InGaN2 (indium gallium nitride) [Cm, No. 8], (010) surface plane, slab thickness = 8.4 Å by DFT (PBEsol) => surface energy σ 1.5 J/m^2